Simulation summary

When Rb2LaBiS4 (P2/m) (at 4 GPa) is calculated with HSE06 (remark: without LO-TO splitting), the highest Γ-point phonon frequency is 278 cm-1. When niobium hemicarbide (P-3m1) is calculated with CHGNet 0.3.0 (machine-learned potential) (remark: without LO-TO splitting), the highest Γ-point phonon frequency is 405 cm-1. When NbMoN<sub>2</sub> (Pnnm) is calculated with PBEsol (remark: without LO-TO splitting), the highest Γ-point phonon frequency is 621 cm-1. When LiAg<sub>2</sub>Sc<sub>3</sub>O<sub>6</sub> (C2/m) is calculated with r²SCAN (remark: without LO-TO splitting), the highest Γ-point phonon frequency is 656 cm-1. We ran HSE06 on SnSe<sub>2</sub>O<sub>6</sub> (P2<sub>1</sub>/c) (-1.2% isotropic strain within the (100) plane) (remark: without LO-TO splitting) and found that its highest Γ-point phonon frequency is 926 cm-1. We ran Stillinger-Weber (force field) on CdZnSeTe (I2<sub>1</sub>2<sub>1</sub>2<sub>1</sub>) (remark: without LO-TO splitting) and found that its highest Γ-point phonon frequency is 302 cm-1. When Cd<sub>4</sub>S<sub>3</sub>Se (Cm) is calculated with PBEsol (remark: without LO-TO splitting), the highest Γ-point phonon frequency is 287 cm-1. We ran r²SCAN on AlB2-type ZrB2 (P6/mmm) (-0.8% uniaxial strain along [1-100]) (remark: without LO-TO splitting) and found that its highest Γ-point phonon frequency is 797 cm-1. We ran r²SCAN on TiCu2Ga (F-43m) (remark: without LO-TO splitting) and found that its highest Γ-point phonon frequency is 281 cm-1. We ran PBEsol on Hf<sub>4</sub>Ga<sub>2</sub>CN (P-3m1) (remark: without LO-TO splitting) and found that its highest Γ-point phonon frequency is 619 cm-1. When SrMgNI (P63mc) is calculated with PET-OMAD-S (machine-learned potential) (remark: without LO-TO splitting), the highest Γ-point phonon frequency is 464 cm-1. We ran PBEsol on Zr4ZnSn (I422) (remark: without LO-TO splitting) and found that its highest Γ-point phonon frequency is 238 cm-1. When PdCo<sub>8</sub> (I4/mmm) is calculated with PBEsol (remark: without LO-TO splitting), the highest Γ-point phonon frequency is 290 cm-1. When YP<sub>2</sub> (P6/mmm) is calculated with PBEsol (remark: without LO-TO splitting), the highest Γ-point phonon frequency is 210 cm-1. When CdAt<sub>2</sub> (R-3m) (at 0.5 GPa) is calculated with rVV10 (remark: without LO-TO splitting), the highest Γ-point phonon frequency is 116 cm-1. When L12 TaCo3 (Pm-3m) (+2.4% biaxial strain in the (111) plane, other dimensions held) is calculated with HSE06 (remark: without LO-TO splitting), the highest Γ-point phonon frequency is 290 cm-1.